Calculated properties

Calculations on the gas-phase reaction BMe2(NHEt) → BHMe2 + HN=CHMe with PBE0-D3(BJ) (remark: not checked against measurements; the saddle lies below the separated products) yield an activation enthalpy at 298 K (one step) of 226.1 kJ/mol and an activation entropy at 298 K and 1 bar (one step) of -17 J/(mol K).
Calculations on the gas-phase silylation TiF4 + SiH2Cl2 → Ti(SiHCl2)F3 + HF with PW6B95-D3(BJ)//ωB97X-D3(BJ) (remark: not checked against measurements) yield an activation enthalpy at 298 K (from separated reactants, singlet path) of 210.4 kJ/mol.
Calculations on the reaction MoO2Br2(g) + SiH2Cl2(g) → MoO2(SiHCl2)Br(g) + HBr(g) with r2SCAN-D4//ωB97X-D3(BJ) (remark: not checked against measurements) yield an activation enthalpy at 298 K (from separated reactants, singlet path) of 158.1 kJ/mol.
With ωB97M(2)//PBE0-D3(BJ), we obtain for the gas-phase reaction Rh(iPr-amd)3 + H2 → RhH(iPr-amd)2 + HiPr-amd (iPr-amd: N,N'-diisopropylacetamidinato) (remark: not checked against measurements; oxidative addition wasn't searched) an activation enthalpy at 298 K (one step, from separated reactants) of 130.0 kJ/mol.
With CCSD(T)//ωB97X-D3(BJ), we obtain for the gas-phase protolysis SiBr4 + HCl → SiBr3Cl + HBr (remark: the same calculation in ωB97M-V missed its lab check on activation energies; its basis overbinds saddles with such heavy atoms, so the barrier is probably too low) an activation enthalpy at 298 K (from separated reactants, singlet path) of 172.4 kJ/mol.
Calculations on the gas-phase reaction Ta(nPr)Cl4 → TaHCl4 + propene with PBE0-D3(BJ) (remark: not checked against measurements; the saddle lies below the separated products) yield an activation enthalpy at 298 K (one step) of 93.6 kJ/mol and an activation entropy at 298 K and 1 bar (one step) of -8 J/(mol K).
With ωB97M-V//ωB97X-D3(BJ), we obtain for the gas-phase abstraction Ru(PhEt)(chd) + H → Ru(cyclo[CH2CHCHCHCHCH])(PhEt) + H2 (PhEt: ethylbenzene, chd: 1,3-cyclohexadiene) (remark: this method missed its lab check on activation energies) an activation enthalpy at 298 K (from separated reactants, doublet path) of 11.1 kJ/mol.
With PBE0-D3(BJ)//ωB97X-D3(BJ), we obtain for the gas-phase reaction MoOCl4 + Si(OH)2(OSiH3)2 → MoO(OSi(OH)(OSiH3)2)Cl3 + HCl (second reactant: a molecular model of a geminal silanol; surface modeled: silica) (remark: not checked against measurements) an activation enthalpy at 298 K (from separated reactants, singlet path) of 0.3 kJ/mol.
With PW6B95-D3(BJ)//ωB97X-D3(BJ), we obtain for the ligand redistribution GeCl4(g) + Zn(C2H5)2(g) → GeCl3CH2CH3(g) + Zn(C2H5)Cl(g) (remark: not checked against measurements) an activation enthalpy at 298 K (from separated reactants, singlet path) of 53.2 kJ/mol.
With r2SCAN-D4//ωB97X-D3(BJ), we obtain for the gas-phase addition WO2Cl2 + H2 → W(OH)2Cl2 (remark: not checked against measurements; strong spin-orbit coupling is left out) an activation enthalpy at 298 K (from separated reactants, singlet path) of 231.1 kJ/mol.
With r2SCAN-D4//PBE0-D3(BJ), we obtain for the gas-phase reaction W(NMe2)6 → WH(NMe2)5 + MeN=CH2 (remark: not checked against measurements) an activation enthalpy at 298 K (one step) of 237.6 kJ/mol.
With ωB97M-V//PBE0-D3(BJ), we obtain for the gas-phase reaction Ir(hfac)(chd) + H2 → IrH(chd) + Hhfac (chd: 1,3-cyclohexadiene, hfac: hexafluoroacetylacetonato) (remark: not checked against measurements; the saddle lies below the separated products; oxidative addition wasn't searched) an activation enthalpy at 298 K (one step, from separated reactants) of 99.2 kJ/mol, a Gibbs energy of activation at 298 K and 1 bar (one step, from separated reactants) of 131 kJ/mol, a Gibbs energy of activation at 500 K and 1 bar (one step, from separated reactants) of 154 kJ/mol and a Gibbs energy of activation at 700 K and 1 bar (one step, from separated reactants) of 178 kJ/mol.
With ωB97M-V//ωB97X-D3(BJ), we obtain for the gas-phase protolysis CoCp(CO)2 + HI → CoI(CO)2 + CpH (remark: this method missed its lab check on activation energies) an activation enthalpy at 298 K (from separated reactants, singlet path) of 88.7 kJ/mol.
Calculations on the gas-phase reaction BH2N(C(CH3)(NCH3))(CH3) → CH3NC(CH3)NCH2 + BH3 with optB88-vdW//PBE0-D3(BJ) (remark: the same calculation in ωB97M-V missed its lab check on main-group barriers; the saddle lies below the separated products) yield an activation enthalpy at 298 K (one step) of 122.0 kJ/mol.
With ωB97M(2)//PBE0-D3(BJ), we obtain for the gas-phase reaction GeH3(tBu) → GeH4 + Me2C=CH2 (remark: not checked against measurements) an activation enthalpy at 298 K (one step) of 405.9 kJ/mol.
With CCSD(T)//PBE0-D3(BJ), we obtain for the gas-phase reaction Zn(OtBu)2 + NH3 → Zn(NH2)(OtBu) + tBuOH (remark: not checked against measurements; the saddle lies below the separated products; the reactants first form a complex; the barrier from the reactants' complex may be much higher) an activation enthalpy at 298 K (one step, from separated reactants) of -7.4 kJ/mol.
Calculations on the gas-phase reaction Rh(hfac)(C2H4)2 + H2 → RhH(C2H4)2 + Hhfac (hfac: hexafluoroacetylacetonato) with ωB97M-V//PBE0-D3(BJ) (remark: not checked against measurements; the saddle lies below the separated products; oxidative addition wasn't searched) yield an activation enthalpy at 298 K (one step, from separated reactants) of 115.0 kJ/mol, a Gibbs energy of activation at 298 K and 1 bar (one step, from separated reactants) of 144 kJ/mol, a Gibbs energy of activation at 500 K and 1 bar (one step, from separated reactants) of 166 kJ/mol and a Gibbs energy of activation at 700 K and 1 bar (one step, from separated reactants) of 188 kJ/mol.
Calculations on the gas-phase reaction InH2(tBu) → InH + isobutane with CCSD(T)//ωB97M-V (remark: not checked against measurements; the program warned about an electronic state) yield an activation enthalpy at 298 K (one step) of 187.3 kJ/mol.
With PW6B95-D3(BJ)//ωB97X-D3(BJ), we obtain for the gas-phase reaction Ru(EtCp)(dmpd) + Si(NH2)4 → Ru(NHSi(NH2)3)(dmpd) + EtCpH (second reactant: a molecular model of an amino group; surface modeled: silicon nitride; EtCpH: 1-ethylcyclopentadiene, dmpd: 2,4-dimethylpentadienyl) (remark: not checked against measurements; the saddle lies below the separated products; another of the model's groups binds in the highest saddle, which may lie too low) an activation enthalpy at 298 K (from separated reactants, singlet path) of 156.1 kJ/mol.
With ωB97M-V//PBE0-D3(BJ), we obtain for the gas-phase reaction AlH(CH3)Cl → Al(CH2)Cl + H2 (remark: this method missed its lab check on main-group barriers) an activation enthalpy at 298 K (one step) of 316.0 kJ/mol.
With PW6B95-D3(BJ)//ωB97X-D3(BJ), we obtain for gas-phase abstraction from GaF3 by CH3 to form GaF2 and CH3F (remark: the same calculation in ωB97M-V missed its lab check on activation energies) an activation enthalpy at 298 K (from separated reactants, doublet path) of 89.4 kJ/mol.
With optB88-vdW//PBE0-D3(BJ), we obtain for the gas-phase reaction Ru(CH2CHCH2)2(cod) → Ru(cod) + CH2CHCH2CH2CHCH2 (cod: 1,5-cyclooctadiene) (remark: the same calculation in ωB97M-V missed its lab check on main-group barriers; the saddle lies below the separated products) an activation enthalpy at 298 K (one step) of 232.4 kJ/mol.
Calculations on the gas-phase abstraction Ru(PhEt)(chd) + H → Ru(cyclo[C(CHCH3)CHCHCHCHCH])(chd) + H2 (PhEt: ethylbenzene, chd: 1,3-cyclohexadiene) with ωB97M-V//ωB97X-D3(BJ) (remark: this method missed its lab check on activation energies) yield an activation enthalpy at 298 K (from separated reactants, doublet path) of 25.4 kJ/mol.
With PBE0-D3(BJ), we obtain for the gas-phase reaction BiH2(OiPr) → BiH3 + Me2CO (remark: not checked against measurements) an activation enthalpy at 298 K (one step) of 183.6 kJ/mol and an activation entropy at 298 K and 1 bar (one step) of -6 J/(mol K).